Calculated properties

Q: What does DFT-HSE06 give for PtSnBr6 [R-3]?
A: The theoretical band gap is 1.59 eV.

Task: estimate the DFT-HSE06 result for Fe2MnSe4 [I-42m].
Answer: theoretical band gap 1.28 eV

Q: What does DFT-HSE06 give for elpasolite F6FeK2Na?
A: The theoretical band gap is 5.36 eV.

Q: What does r2SCANh give for Cl3CrRb [Cmcm]?
A: The theoretical band gap is 2.19 eV.